Simulation summary

When GaMe adsorbed on bare Cu(111) (coverage 1.14 per nm², intact) is calculated with RPBE, the minimum Ga-Cu distance between adsorbate Ga and surface Cu is 2.46 Å.